Computed values

[DFT-HSE06] Au7Cu (space group Cmmm) (remark: doubtful: it relaxed to a cell whose proportions differ from the given one's by over 8%): energy of formation = -0.02 eV per atom
[rev-vdW-DF2+SOC] VTe2 (space group P6_3mc, hexagonal), external pressure of 0.5 GPa: density of states within about 0.2 eV of the Fermi level = 0.673 states/eV per atom, largest orbital moment on one atom, in size = 0.014 μB